[B2GP-PLYP-D3(BJ)//ωB97X-D3(BJ)] gaseous Sn(OEt)⁻, triplet, anion of: ethoxotin (remark: the singlet is spin-contaminated, so the true gap is probably about twice this): singlet–triplet electronic energy gap (ES − ET) = 0.22 eV
[B2GP-PLYP-D3(BJ)//ωB97X-D3(BJ)] gaseous Ti(SH)3⁻, triplet, anion of: tris(sulfanyl)titanium (remark: the singlet is spin-contaminated, so the true gap is probably about twice this): singlet–triplet electronic energy gap (ES − ET) = 0.31 eV